Computed values

α-aluminum oxide, Cu-N pair (Cuᵢ–N_O), charge +2, spin 1, about C1 symmetry, nucleus: N with 4 Al at 1.90 to 2.03 Å and 1 Cu at 1.94 Å, part of the defect, 1.94 Å from the atom with the most spin
functional: HSE06 hybrid DFT
isotropic hyperfine parameter A_iso of ¹⁴N: 5.89 MHz
dipolar hyperfine coupling T of ¹⁴N (A∥ = A_iso + 2T): 11.6 MHz
¹⁴N nuclear quadrupole coupling constant: 4.12 MHz
electric field gradient asymmetry parameter: 0.25
local spin population from Voronoi analysis: 0.435 electrons
site-projected net spin of s character (PAW sphere): 0.010 electrons

B4 zinc(II) oxide, S-S pair (S_O–S_O), ground-state configuration in each charge state
functional: r2SCAN meta-GGA
remark: the pair may not be bound; not checked against measurements
relaxation volume in charge state 0: 23.7 Å3
dE_f/dε for biaxial strain in the (001) plane, tension positive, q = 0: -206 meV/%
formation energy change per unit tensile strain under [100] uniaxial stress, defect charge 0: -54 meV/%

Y at the coincidence boundary between Cu (111) and Ru (0001), solute substituted into the most open Cu site, one per 0.72 nm², 13:12 surface cells matched, rotation angle 16.1°, Ru strains -2.7% and -2.7%
functional: r2SCAN meta-GGA
remark: not checked against measurements; an idealized interface, with no sites tried inside the Ru
ΔE_seg (bulk Cu substitutional reference, negative = exothermic segregation): -0.87 eV

amorphous phase of In-Ga-Zn-O with 2:3:1 cation stoichiometry, O atom (bonded to 2 In and 2 Ga at 1.87 to 2.40 Å), quenched sample no. 3, free of defects
functional: HSE06 on r²SCAN geometries
remark: such values missed their lab check; a learned potential made the glass; the sign means little, as η is near 1
¹⁷O C_Q: 2.44 MHz

pristine Co(0001), ordered monolayer of the phosphonic acid C10H6F17O3P (R-PO(OH)2 → RPO3H* + ½ H2, R = 1H,1H,2H,2H-perfluorodecyl), 3.17 molecules per square nanometre, with 1 in the computational cell
functional: rev-vdW-DF2
number of gauche torsions along the tails, Ng: 0 per cell
average number of molecule–surface bonds: 2 per molecule
average O(molecule)–Co(surface) bond distance: 2.01 Å

isolated Sn adatom on clean β-Mo₂N(001)
functional: r²SCAN+rVV10
remark: this method missed its lab check on metal adatoms; the slab's magnetism may be an artefact
adsorption energy relative to the free atom (negative = bound): -4.502 eV

amorphous In-Ga oxide (In:Ga = 1:1), Ga atom (bonded to 4 O; 3.95 Å from the defect) at an O vacancy holding one H (charge -1; as H on metal; the missing O was bonded to 3 In and 1 Ga; nearest metals In at 1.6 Å, Ga at 1.7 Å, In at 2.4 Å, In at 2.4 Å and Ga at 3.6 Å)
functional: HSE06 on r²SCAN geometries
remark: such values missed their lab check; a learned potential made the glass; metals trap two of the electrons, and in HSE06 such forms are almost never as stable as charge +1
⁷¹Ga QCC (C_Q): 17.0 MHz

aminated monoclinic HfO₂(001) with 3.8 × 10¹⁴ cm⁻² bridging NH₂ and 3.8 × 10¹⁴ cm⁻² bridging OH, surface N atom (bonded to 2 H and Hf, and to O of the adsorbate; 0.6 Å above the adsorbate-free surface's top heavy atom) beside adsorbed atomic O, coverage = 0.95/nm2
functional: HSE06 ΔSCF on r²SCAN+rVV10 geometries
remark: its lab check passed, but had no case like this; the surface is metastable, as it has a lower form; at best metastable, as a reacted form is lower; a bond of the surface opens
N 1s BE (vs. E_vac of the adsorbate-free surface, one-point calibration to experiment): 405.34 eV

polar orthorhombic (Pca21) HfO2 with Al on 6.25% of the cation sites and Mo on 3.12% of the cation sites, stress-free, one quasi-random Hf29Al2MoO64 cell, uniform polarization reversal with the polar and spacer layers swapping roles
functional: DFT-LDA
remark: not checked against measurements
ferroelectric switching barrier: 89.8 meV per formula unit
energy of the polarization-reversed state with respect to the starting state, for a fixed dopant arrangement: 11.0 meV per formula unit
ferroelectric polarization Ps along c, half of the total reversal 2P_s: 52.1 μC/cm2

non-crystalline SnO₂, one triplet O2 molecule, at rest in the lowest-energy site of one cell, centered 2.3 Å from the nearest atom of the pristine glass, shortest O–O contact 2.39 Å
functional: r²SCAN+rVV10
remark: a learned potential made the glass; the search can miss sites where the gas takes an electron or reacts
rigid-host harmonic ω_max of the guest: 1580 cm^-1
2nd highest harmonic frequency from the guest-only partial Hessian: 250 cm^-1
3rd highest harmonic frequency of the guest (host atoms fixed): 230 cm^-1
4th highest harmonic normal-mode frequency of the gas species with the glass network fixed: 200 cm^-1
5th highest harmonic normal-mode frequency of the gas species with the glass network fixed: 150 cm^-1
6th highest harmonic normal-mode frequency of the gas species with the glass network fixed: 120 cm^-1

silicon carbodiimide nitride in Aea2, orthorhombic, Si-site Ca (Ca_Si), μi = μi(pure element) for every species
functional: HSE06 hybrid DFT
remark: not checked against measurements
energy of formation for net charge -2 with the electron chemical potential at the VBM: 7.99 eV

adsorbed CF₂ on bare Ni(100), undissociated, 1.04 molecules/nm²
functional: rev-vdW-DF2
remark: the same calculation in r2SCAN+rVV10 missed its lab check; at best metastable, as a reacted form is lower in r2SCAN+rVV10
adsorption energy E_ads (negative = exothermic): -2.68 eV

amorphous phase of In-Ga-Zn-O with 3:2:1 cation stoichiometry, O atom (bonded to 3 In and 1 Ga; 3.05 Å from the defect) at an O vacancy (charge 0; the missing O was bonded to 3 In and 1 Zn; nearest metals In at 1.9 Å, Zn at 1.9 Å, In at 2.1 Å, In at 3.2 Å and Zn at 3.5 Å)
functional: r2SCAN meta-GGA
remark: such values missed their lab check; a learned potential made the glass; it may ionize in a larger cell
¹⁷O C_Q: -1.97 MHz
quadrupolar asymmetry parameter ηQ: 0.19

bare β-Si3N4(0001), reaction AlMe2* → AlMe* + Me* (further dissociation; following AlMe3 → AlMe2* + Me*; the grafted Al is bonded to three N and one Si of the surface), simulation cell of area 1.50 nm²
functional: transition-state theory on HSE06-D3(BJ)//r²SCAN+rVV10
remark: not checked against measurements; a ligand had already left the adsorbed group, unlike in the equation; a lower path may exist; the starting fragment isn't quite the equation's
log₁₀(k/s⁻¹) for barrier crossing at 100 °C: -4.3
log₁₀(k/s⁻¹) for barrier crossing at 200 °C: -0.8
log₁₀(k/s⁻¹) for barrier crossing at 300 °C: 1.5
log₁₀(k/s⁻¹) for barrier crossing at 400 °C: 3.1

non-crystalline TiSi₂O₆, reaction Si-O + H2O → Si-OH + H-O of one molecule with one Si-O bond, single representative site, bond length 1.61 Å, bond angle 139° at the leaving O, nearest neighbors 4 O for the attacked Si and 1 Si and 1 Ti for the leaving O
functional: r²SCAN+rVV10
remark: a learned potential made the glass; the attacked bond doesn't fully break; a higher saddle may lie on the way
computed E_LUMO − E_HOMO at Γ for the TS cell: 3.39 eV

insertion reaction W(CH₃)₆ + SiF₂ → W(SiF₂CH₃)(CH₃)₅ in the gas phase
functional: ωB97X-D3(BJ)
product W-C distance for the bond that was broken: 3.99 Å
residual W···C Mayer bond order in the product after cleavage of that bond: 0.00
r(W–Si) for the bond formed in the product: 2.50 Å
MBO(W–Si) for the new bond in the product: 0.92
r(Si–C) for the bond formed in the product: 1.86 Å
MBO(Si–C) for the new bond in the product: 1.16